Task: estimate the r2SCAN result for Ca-doped wurtzite AlN with 18.8% cation substitution and compensating N vacancies on 6.25% of N sites (stress-free, one quasi-random Al39Ca9N45 cell).
Answer: longitudinal acoustic velocity along c (open circuit) 8.72 km s⁻¹